Simulation summary

Crystal  Symmetry  Case  Functional  Result
AgScO2  P63/mmc, no. 194  under an applied pressure of 4 GPa  PBEsol  frequency of the lowest Γ-point optical mode (negative values denote imaginary frequencies) 33.16 cm⁻¹; lattice thermal conductivity (κxx + κyy + κzz)/3 at 300 K 21.95 W m-1 K-1; κ_lat ⊥ c at 300 K 18.71 W m-1 K-1; lattice thermal conductivity κL along c at 300 K 28.44 W m-1 K-1; isotropic average of the lattice thermal conductivity tensor at 300 K in the absence of isotopic disorder 22.03 W m-1 K-1
Hf4IrAu  P4/mmm  +3% uniaxial strain along [001], other dimensions held  PET-OMat-S (machine-learned potential)  frequency of the lowest Γ-point optical mode (negative values denote imaginary frequencies) 57.90 cm⁻¹
SnNiNb  F-43m, no. 216  under an applied pressure of 3 GPa  r2SCAN  frequency of the lowest Γ-point optical mode (negative values denote imaginary frequencies) 199.7 cm⁻¹
LaLuAg2Cu2Zn6  Imm2  +1.6% biaxial strain in the (010) plane  SevenNet-l3i5 (machine-learned potential)  frequency of the lowest Γ-point optical mode (negative values denote imaginary frequencies) 35.19 cm⁻¹